Simulation summary

Q: What does PET-OMAD-S (machine-learned potential) give for Si₃C₂ (Cm) (-0.8% biaxial strain parallel to (001)) (remark: without LO-TO splitting)?
A: The highest zone-center phonon is 996 cm⁻¹.

Task: estimate the r2SCAN-L result for Be3Zn3Se5Te (P3m1).
Answer: volume 21.0 Å³ per atom